1. (2×1)-reconstructed Ge(100) surface with each dimer capped by one OH and one H and all OH on the same side of the row, gain peak (mostly the O-H stretch of OH bonded to Ge and Hf) in the infrared difference spectrum (after less before, reacting groups only, field normal to the surface, 20 cm-1 line width) of the step O-H* + HfCl4 → O-HfCl3* + HCl, lateral cell size 1.3 nm²: r²SCAN+rVV10 (remark: not checked against measurements; this method's intensities are noisy on Si and Ge, and weak ones by twofold or more; the product may have lower forms) ΔI_IR gained per cell (equal-height single line) 20 km/mol